HSEsol predicts that TlCu₁₅ZnBe₇Ge₈Te₃₂ (P1) has a calculated band gap E_g of 0.3 eV.